Simulation summary

[r2SCAN meta-GGA] Sc2TiIr5B2 in P4/mbm: reflectance trough wavelength = 560 nm, reflectance at the dip minimum = 49 %